Compound, Space group, Functional, Remark, Formation energy referenced to the P3̄m1 phases of FrLi₃S₂ and FrAg₃S₂ [meV per atom]
FrLi₂AgS₂, #12, PET-MAD-S 1.6 (machine-learned potential), doubtful: the cell and its end members may not have kept one structure, -20.05